Compound & Symmetry & Method & K$_{0}$ [GPa] \\
\hline
aluminum tetraoxycarbide (Al$_{4}$CO$_{4}$) & Cmc2$_{1}$, #36 & r²SCAN+rVV10 & 139 \\